## SrCaZn2F8 (space group I-4), (001) surface, ending in 2 F over SrZn, from the bulk band edges
DFT-r2SCAN results
ionization energy: 8.7 eV

## double perovskite barium magnesium tungstate, (100)-oriented surface, top layer a half-occupied layer of Ba, then O, from the bulk band edges
DFT-HSE06 results
ionization energy: 4.6 eV

## trigonal Sr(BF$_4$)$_2$ (strontium tetrafluoroborate) (space group P-3m1, no. 164)
DFT-HSE06 results
calculated monolayer bandgap E$_g$: 9.71 eV

## tetragonal InAlSb$_2$ (space group P-4m2, no. 115), interstitial H
r2SCAN+rVV10 with HSE06 band edges results
E(-/+) - E$_{VBM}$: 0.42 eV
E$_{CBM}$ - E(-/+): 0.84 eV

## β-gallium oxide, diffusion of interstitial Br, charge state +1
DFT-HSE06 results
remark: this method missed its lab check
activation energy for migration along [0 1 0]: 0.20 eV

## Cu0.375Ag0.625GaS2 (space group I-42d), random alloy
DFT-HSE06 results
calculated band gap in the presence of spin-orbit coupling: 2.08 eV
calculated E$_g$ bowing factor: 0.52 eV

## SrMg3TiN4 (space group I41/a), Ti vacancy
DFT-HSE06 results
E(3-/2-) - E$_{VBM}$: 2.01 eV
E$_{CBM}$ - E(3-/2-): 1.58 eV
E(4-/3-) - E$_{VBM}$: 2.30 eV
E$_{CBM}$ - E(4-/3-): 1.30 eV

## monoclinic Ta$_2$PdS$_6$ (space group C2/m, no. 12), S-site N, 4i site at (0.34, 0, 0.46), under the growth conditions most favorable for the defect
r2SCAN+rVV10 with HSE06 band edges results
formation energy at the VBM for charge state +1: 2.28 eV
formation energy at the VBM for charge state 0: 2.21 eV
formation energy at the VBM for charge state -1: 2.22 eV

## hexagonal Rb$_3$Ti$_3$P$_7$S$_{25}$ (space group P6$_3$, no. 173), neutral P vacancy, P-rich chemical potential, lattice site 6c, frac. coords. [0.13, 0.64, 0.51]
r2SCAN+rVV10 results
ΔE$_f$: 2.4 eV

## MgMo$_{0.5}$W$_{0.5}$O$_4$ (space group P2/c, no. 13), random substitutional alloy
DFT-r2SCAN results
V/N: 11 Å^3/atom

## zinc-blende GaAs (space group F-43m), S on As's site next to Te on As's site
DFT-HSE06 results
remark: the host may rearrange around S_As–Te_As(0)
binding energy for Fermi level at the conduction band minimum (energy cost of separating the pair): 0.03 eV
binding energy for neutral defects (energy cost of separating the pair): 0.03 eV

## hexagonal TbZnSn (space group P6$_3$/mmc, no. 194), (0001)-oriented surface, top layer Zn, then Sn
DFT-r2SCAN results
workfunction: 4.7 eV